First-principles data

Within HSE, MgS2O7 (C2) is found to have a calculated energy band gap of 7.7 eV.